Calculations on an In atom (bonded to 4 O; to 5 O without the defect; 2.64 Å from the defect) at an O vacancy (charge 0; the missing O was bonded to 2 In and 1 Ga; nearest metals Ga at 1.6 Å, In at 1.9 Å, In at 2.6 Å, In at 3.5 Å and In at 3.7 Å) in amorphous oxide with a metal composition of In:Ga:Zn = 3:1:1 with HSE06 on r2SCAN geometries (remark: such values missed their lab check, which had only other elements; a learned potential made the glass; it may ionize in a larger cell) yield a ¹¹⁵In NQCC (C_Q) of 412 MHz.
Calculations on an In atom (bonded to 6 O; 3.88 Å from the defect) at an O vacancy (charge 0; the missing O was bonded to 1 In, 1 Ga and 1 Zn; nearest metals Ga at 1.5 Å, Zn at 1.8 Å, In at 1.8 Å, In at 3.4 Å and Zn at 3.4 Å) in amorphous InGaZnO4 (cooled at 3 K/ps) with r²SCAN (remark: such values missed their lab check, which had only other elements; a learned potential made the glass) yield a ¹¹⁵In NQCC (C_Q) of 207 MHz and a quadrupole asymmetry parameter η of 0.51.
With r²SCAN, we obtain for an In atom (bonded to 5 O; to 6 O without the defect; 3.31 Å from the defect) at interstitial H (charge +1; as a hydroxyl; nearest metals In at 2.6 Å, Zn at 2.6 Å, In at 2.7 Å, In at 2.9 Å and In at 3.0 Å) in indium zinc oxide (amorphous, 1 In per 1 Zn) (remark: such values missed their lab check, which had only other elements; a learned potential made the glass; includes a lasting rearrangement of the glass) a ¹¹⁵In NQCC (C_Q) of -151 MHz and a quadrupole asymmetry parameter η of 0.28.
With HSE06 on r2SCAN geometries, we obtain for an In atom (bonded to 6 O; 2.74 Å from the defect) at interstitial H (charge -1; as a hydroxyl; nearest metals In at 2.6 Å, In at 2.7 Å, In at 2.9 Å, In at 2.9 Å and Ga at 3.2 Å) in amorphous oxide with a metal composition of In:Ga:Zn = 3:2:1 (remark: such values missed their lab check, which had only other elements; a learned potential made the glass; it may ionize in a larger cell; metals trap two of the electrons, and in HSE06 such forms are almost never as stable as charge +1; the sign means little, as η is near 1) a ¹¹⁵In NQCC (C_Q) of 87 MHz.
With LAK on r2SCAN geometries, we obtain for an In atom (bonded to 6 O; to 5 O without the defect; 3.51 Å from the defect) at an O vacancy holding two H (charge +2; as one H on metal and a hydroxyl; the missing O was bonded to 2 In, 1 Ga and 1 Zn; nearest metals Ga at 1.8 Å, In at 2.2 Å, Zn at 2.5 Å, In at 2.5 Å and In at 3.6 Å) in amorphous In-Ga-Zn oxide (In:Ga:Zn = 2:3:1) (remark: such values missed their lab check, which had only other elements; a learned potential made the glass) a ¹¹⁵In NQCC (C_Q) of 370 MHz.
With r²SCAN, we obtain for an In atom (bonded to 6 O; 2.72 Å from the defect) at interstitial H (charge -1; as a hydroxyl; nearest metals Ga at 2.5 Å, Ga at 2.6 Å, In at 2.7 Å, In at 2.7 Å and In at 2.8 Å) in amorphous In-Ga-Zn oxide (In:Ga:Zn = 2:1:1) (remark: such values missed their lab check, which had only other elements; a learned potential made the glass; metals trap two of the electrons, and in HSE06 such forms are almost never as stable as charge +1; includes a lasting rearrangement of the glass) a ¹¹⁵In NQCC (C_Q) of 154 MHz and a quadrupole asymmetry parameter η of 0.47.
Calculations on an In atom (bonded to 5 O at 2.06 to 2.21 Å) in amorphous oxide with a metal composition of In:Ga:Zn = 1:3:6 (undefected host, quenched structure no. 3) with HSE06 on r2SCAN geometries (remark: such values missed their lab check, which had only other elements; a learned potential made the glass) yield a ¹¹⁵In NQCC (C_Q) of 271 MHz.
With HSE06 on r2SCAN geometries, we obtain for an In atom (bonded to 6 O; 3.77 Å from the defect) at an O vacancy (charge 0; the missing O was bonded to 1 In and 3 Zn; nearest metals Zn at 1.7 Å, Zn at 1.8 Å, Zn at 2.1 Å, In at 2.2 Å and Zn at 2.9 Å) in indium zinc oxide (amorphous, 1 In per 5 Zn) (remark: such values missed their lab check, which had only other elements; a learned potential made the glass; it may ionize in a larger cell; the sign means little, as η is near 1) a ¹¹⁵In NQCC (C_Q) of 213 MHz.
Calculations on an In atom (bonded to 5 O; 3.26 Å from the defect) at an O vacancy holding two H (charge +2; as one H on metal and a hydroxyl; the missing O was bonded to 4 In; nearest metals In at 2.1 Å, In at 2.3 Å, In at 2.6 Å, In at 2.6 Å and In at 3.3 Å) in amorphous oxide with a metal composition of In:Ga:Zn = 4:2:3 with r²SCAN (remark: such values missed their lab check, which had only other elements; a learned potential made the glass) yield a ¹¹⁵In NQCC (C_Q) of -124 MHz and a quadrupole asymmetry parameter η of 0.77.
With r2SCAN with semicore states, we obtain for an In atom (bonded to 5 O at 2.07 to 2.18 Å) (the higher in coupling of 2 such) in amorphous oxide with a metal composition of In:Ga:Zn = 3:1:2 (undefected host, quenched structure no. 5) (remark: such values missed their lab check, which had only other elements; a learned potential made the glass) a ¹¹⁵In NQCC (C_Q) of 233 MHz.
With r²SCAN, we obtain for an In atom (bonded to 5 O at 2.08 to 2.35 Å) in amorphous oxide with a metal composition of In:Ga:Zn = 1:1:2 (undefected host, quenched structure no. 4) (remark: such values missed their lab check, which had only other elements; a learned potential made the glass) a ¹¹⁵In NQCC (C_Q) of -245 MHz and a quadrupole asymmetry parameter η of 0.54.
Calculations on an In atom (bonded to 5 O; 2.82 Å from the defect) at interstitial H (charge -1; as a hydroxyl; nearest metals In at 2.6 Å, In at 2.7 Å, In at 2.8 Å, In at 2.9 Å and In at 3.0 Å) in amorphous-phase In2O3 with r²SCAN (remark: such values missed their lab check, which had only other elements; a learned potential made the glass; metals trap two of the electrons, and in HSE06 such forms are almost never as stable as charge +1; includes a lasting rearrangement of the glass) yield a ¹¹⁵In NQCC (C_Q) of 210 MHz and a quadrupole asymmetry parameter η of 0.38.